formula; space group; case; theory; result; measured
tetragonal In2Ga3As4Sb; I-4m2, #119; neutral antisite gallium on the indium sublattice, simulation box of 30 atoms; hybrid DFT (HSE06); "computed largest spacing between adjacent energy levels near the Fermi level 0.381 eV; computed E_gap (HOMO-LUMO) 0.381 eV"; -
HfS3; P21/m; C substituting for S (site 2 of 3), 1 in 24; hybrid DFT (HSE06); "computed largest spacing between adjacent energy levels near the Fermi level 1.675 eV; computed E_gap (HOMO-LUMO) 1.675 eV"; undoped HfS3 (ZrSe3 type, P21/m): optical gap = 1.95 eV (diffuse reflectance spectroscopy)
LiHAlPO5; P-1; neutral Li-on-Al antisite (site 1 of 2), 36-atom cell; HSE12s; "computed largest spacing between adjacent energy levels near the Fermi level 7.232 eV; computed E_gap (HOMO-LUMO) 0.344 eV; cell spin magnetic moment 2 μ_B; largest atomic spin magnetic moment 0.453 μ_B"; -
HgZnSTe; P2; -; r2SCAN+D3(BJ); "computed largest spacing between adjacent energy levels near the Fermi level 0.846 eV; computed E_gap (HOMO-LUMO) 0.846 eV"; -
tetragonal Mg2Cd2ZnTe5; I-4m2, #119; -; SOGGA11-X; "computed largest spacing between adjacent energy levels near the Fermi level 3.748 eV; computed E_gap (HOMO-LUMO) 3.748 eV"; -
Ruddlesden-Popper Ba2ZrO4; I4/mmm; -; HISS; "computed largest spacing between adjacent energy levels near the Fermi level 5.388 eV; computed E_gap (HOMO-LUMO) 5.388 eV"; -
cubic Cs2SnF6; Fm-3m, #225; -; vdW-DF3-opt1; "computed largest spacing between adjacent energy levels near the Fermi level 5.722 eV; computed E_gap (HOMO-LUMO) 5.722 eV"; -
orthorhombic LaGaSe2; Pmc2_1, #26; neutral antisite gallium on the lanthanum sublattice, simulation box of 32 atoms; vdW-DF2; "computed largest spacing between adjacent energy levels near the Fermi level 0.787 eV; computed E_gap (HOMO-LUMO) 0.000 eV"; -